DFT results

DFT (r2SCAN) gives the (10-1) face of Al2 Au7 Cd1 [P2_1, #4] (remark: perhaps lowered by a distortion) a surface energy σ of 0.84 J/m^2.